Simulation summary

| compound | symmetry | method | remark | conduction-band effective mass [m_e] |
|---|---|---|---|---|
| Ca2CuO2Cl | R-3m, rhombohedral | r2SCAN meta-GGA | doubtful | 1.13 |